First-principles data

Crystal; Space group; Theory; Density [g/cm³]; Energy above competing phases [meV/atom]; Cohesive energy [eV/atom]; States at Fermi level [per eV per atom]
Cs2PaTaTe6; Fm-3m; r²SCAN+rVV10; 6.46; 118; 4.01; 0.43